Simulation summary

NH2/NH-terminated amorphous Si3N4 (4.3 NH2/nm², 4.3 NH/nm²), reaction N-H* + MoCl5 → N-MoCl4* + HCl at a full inhibitor layer of methanesulfonic acid (bound by MeSO3H + NH2* → CH3SO3* + NH3; 3.4 per nm²), less one molecule per cell,, supercell area of 1.16 nm² by rev-vdW-DF2//r2SCAN+rVV10 (remark: not checked against measurements; its edge-sharing tetrahedra may be unusually reactive; one patch of a glass that a learned potential made; the slab has a lower form) => transition-state energy relative to the separated reactants -0.17 eV, activation barrier relative to the adsorbed state 0.74 eV, ΔE_TS, inhibited minus uninhibited surface, each at its best site 0.66 eV, ΔE_rxn (separated reactants → adsorbed products) -0.53 eV, ΔE, separated reactants → separated products 0.52 eV
bare Cu2O(111) surface, ligand transfer O* + NbF5 → O-NbF4* + F*, which hands F to a top Cu atom (originally bonded to 1 O), cell area 1.24 nm² by r2SCAN+rVV10 (remark: not checked against measurements; a higher saddle may lie on the way; a lower path may exist; a spin crossing wasn't calculated; much of the barrier may be the way back from a partly reacted state) => transition-state energy relative to the separated reactants -1.15 eV, reverse barrier 0.08 eV
Si32P4O74 model of phosphosilicate glass with one phosphorus atom per eight silicon atoms, reaction Si-O + HF → Si-F + H-O of one molecule with one Si-O bond, one bond selected for low E_TS, r = 1.63 Å, CN(attacked Si) = 4 O, CN(leaving O) = 2 Si, θ(Si–O–Si) = 127° by r2SCAN on r2SCAN+rVV10 geometries (remark: barely checked against measurements; the glass is a bond-switching model; probably about 0.2 eV too low, to judge by coupled cluster on molecules) => energy of the transition state with respect to the separated reactants (free molecule and glass) 0.55 eV, ΔE‡ relative to the molecule's lowest minimum beside the bond 0.89 eV
hydrogenated silicon nitride glass (SiN:H, H atomic fraction 20%) represented by Si44N62H26, reaction Si-H + H2S → Si-SH + H2 of one molecule with one Si-H bond, lowest value found among bonds of this type by r2SCAN+rVV10 (remark: barely checked against measurements; the glass is a bond-switching model; probably about 0.2 eV too low, to judge by coupled cluster on molecules) => energy of the transition state with respect to the separated reactants (free molecule and glass) 1.05 eV